monoclinic MoRb4F10 (space group Cm) by r2SCAN + SOC => energy separation of the spin-split valence bands 0.00 meV, spin splitting of the conduction band 0.00 meV